- tetragonal Zr₂TaGe₂(111) surface (space group P4/mbm, #127): r2SCAN+rVV10 γ_surf 2.3 J/m^2
- Mg2IrCu3 (space group R-3m), (10-11) surface: PBEsol γ_surf 1.6 J/m^2
- Fe7Rh (space group Im-3m), (111) surface: r2SCAN γ_surf 2.7 J/m^2
- tetragonal Ca₅Zn₃(103) surface (space group I4/mcm, #140): r2SCAN γ_surf 0.7 J/m^2
- Ni5O4(AsO4)2 (space group C2/m), (010) surface: r2SCAN γ_surf 1.4 J/m^2
- orthorhombic BaIn₂Te₄(131) surface (space group Cccm, #66): r2SCAN+rVV10 γ_surf 0.4 J/m^2
- rhombohedral Zr₅Ga₂C₃(0001) surface (space group R3̄m, #166): r2SCAN+rVV10 γ_surf 2.2 J/m^2
- monoclinic Pb₄ZnTiNb₂O₁₂(010) surface (space group Pm, #6): r2SCAN γ_surf 0.5 J/m^2
- hexagonal CdWN₂(0001) surface (space group P6₃mc, #186): r2SCAN+rVV10 γ_surf 1.2 J/m^2
- monoclinic TeSe₄(311̄) surface (space group Cc, #9): r2SCAN+rVV10 (remark: may be polar) γ_surf 0.2 J/m^2
- monoclinic Zr₆Ni₂N(101̄) surface (space group C2/m, #12), NSP calculation: r2SCAN γ_surf 1.9 J/m^2
- Cu2ZnSiTeS3 (space group Cm), (110) surface: r2SCAN+rVV10 γ_surf 0.6 J/m^2
- Ba8Pt8MoTe7O48 (space group P312), (0001) surface: r2SCAN γ_surf 0.9 J/m^2
- orthorhombic Ga₂VO₄(001) surface (space group Imma, #74): r2SCAN γ_surf 1.0 J/m^2
- tetragonal Pb₂ZrTiO₆(110) surface (space group I4mm, #107): r2SCAN γ_surf 0.9 J/m^2
- orthorhombic Ti₃IrN(130) surface (space group Cmcm, #63): r2SCAN γ_surf 2.2 J/m^2
- cubic NbMo(211) surface (space group Fd3̄m, #227): r2SCAN γ_surf 2.9 J/m^2
- CaNiGe2 (space group Cmcm), (110) surface, no spin: PBEsol γ_surf 1.0 J/m^2
- KSrTa2O6 (space group P4/mmm), (001) surface: PBEsol γ_surf 1.1 J/m^2
- Ru2VIn (space group Fm-3m), (331) surface: r2SCAN γ_surf 2.3 J/m^2
- Y4CI5 (space group C2/m), (001) surface: r2SCAN+rVV10 γ_surf 0.3 J/m^2
- X2-Lu₂SiO₅(110) surface (space group C2/c, #15): r2SCAN γ_surf 1.4 J/m^2
- tetragonal AgMg₂AlS₄(101) surface (space group I4̄2m, #121): r2SCAN γ_surf 0.7 J/m^2
- orthorhombic YVO₃(001) surface (space group Pnma, #62): r2SCAN+rVV10 γ_surf 1.9 J/m^2